With r2SCAN, we obtain for LaCu4Ag (F-43m, #216) a lightness in the CIE L*a*b* color space of 79, an a* of -1, a b* value of 7 and a CIE 1976 a,b chroma of 7. With r²SCAN+rVV10, we obtain for antifluorite potassium hexabromoiridate(IV) a lightness in the CIE L*a*b* color space of 44, an a* of 0.00, a b* value of -8 and a CIE 1976 a,b chroma of 8. With r2SCAN, we obtain for LiMg2Ga (Fm-3m) a lightness in the CIE L*a*b* color space of 89, an a* of -2, a b* value of -4 and a CIE 1976 a,b chroma of 4. Calculations on MgPt2In (P4/mmm, #123) with r2SCAN yield a lightness in the CIE L*a*b* color space of 77, an a* of 4, a b* value of -1 and a CIE 1976 a,b chroma of 5. Calculations on Y4BiTe3 (Cmmm) with r²SCAN+rVV10 yield a lightness in the CIE L*a*b* color space of 54, an a* of -2, a b* value of -8 and a CIE 1976 a,b chroma of 8. With r2SCAN, we obtain for LaMgSn2 (P4/mmm) a lightness in the CIE L*a*b* color space of 82, an a* of 1, a b* value of 3 and a CIE 1976 a,b chroma of 3. Calculations on Co2ZnAl (Fm-3m, #225) with r2SCAN yield a lightness in the CIE L*a*b* color space of 77, an a* of 4, a b* value of 6 and a CIE 1976 a,b chroma of 7. Calculations on Cu2Zn6Al (C2/m) with r2SCAN yield a lightness in the CIE L*a*b* color space of 93, an a* of -1, a b* value of 3 and a CIE 1976 a,b chroma of 3. With r²SCAN+rVV10, we obtain for Tl2AgAuTe2 (P-6m2, #187) a lightness in the CIE L*a*b* color space of 72, an a* of -2, a b* value of -2 and a CIE 1976 a,b chroma of 3. With r2SCAN, we obtain for La2IrAu3Ga4 (P-4m2, #115) a lightness in the CIE L*a*b* color space of 79, an a* of -1, a b* value of 6 and a CIE 1976 a,b chroma of 6. With r²SCAN+rVV10, we obtain for La3SnN2 (Pmmn) a lightness in the CIE L*a*b* color space of 68, an a* of 0.00, a b* value of 1 and a CIE 1976 a,b chroma of 1. Calculations on Sr4AlBi4 (P42/nmc, #137) with r²SCAN+rVV10 yield a lightness in the CIE L*a*b* color space of 64, an a* of -1, a b* value of -5 and a CIE 1976 a,b chroma of 5. Calculations on Ba2Pt3CuSn4 (P-4m2) with r2SCAN yield a lightness in the CIE L*a*b* color space of 82, an a* of -3, a b* value of 16 and a CIE 1976 a,b chroma of 17. With r2SCAN, we obtain for SrAg2Au4 (I4/mmm, #139) a lightness in the CIE L*a*b* color space of 87, an a* of -5, a b* value of 16 and a CIE 1976 a,b chroma of 17. With r2SCAN, we obtain for BaPdInGa (R3m, #160) a lightness in the CIE L*a*b* color space of 77, an a* of 3, a b* value of 29 and a CIE 1976 a,b chroma of 30. Calculations on MoSb2S (C2/m, #12) with r2SCAN yield a lightness in the CIE L*a*b* color space of 75, an a* of -1, a b* value of -1 and a CIE 1976 a,b chroma of 1. With r2SCAN, we obtain for Sc5Se5S2 (C2/m) a lightness in the CIE L*a*b* color space of 61, an a* of -1, a b* value of -11 and a CIE 1976 a,b chroma of 11. Calculations on MnBe2 (P63/mmc, #194) with r2SCAN yield a lightness in the CIE L*a*b* color space of 77, an a* of 1, a b* value of 2 and a CIE 1976 a,b chroma of 2. Calculations on ScCoAl (P-62m) with r2SCAN yield a lightness in the CIE L*a*b* color space of 80, an a* of -2, a b* value of 0.00 and a CIE 1976 a,b chroma of 2. Calculations on Zr4GeP2 (Cmcm, #63) with r2SCAN yield a lightness in the CIE L*a*b* color space of 72, an a* of 4, a b* value of 1 and a CIE 1976 a,b chroma of 4. With r2SCAN, we obtain for La2Ag3Au2 (C2/m, #12) a lightness in the CIE L*a*b* color space of 77, an a* of 1, a b* value of 3 and a CIE 1976 a,b chroma of 3. Calculations on La2MgIr2 (C2/c, #15) with r2SCAN yield a lightness in the CIE L*a*b* color space of 75, an a* of 4, a b* value of -2 and a CIE 1976 a,b chroma of 4. Calculations on CsCl-type TmTl with r2SCAN yield a lightness in the CIE L*a*b* color space of 84, an a* of -1, a b* value of -3 and a CIE 1976 a,b chroma of 3. Calculations on ScCd7 (Cmcm, #63) with r2SCAN yield a lightness in the CIE L*a*b* color space of 84, an a* of 2, a b* value of -2 and a CIE 1976 a,b chroma of 3.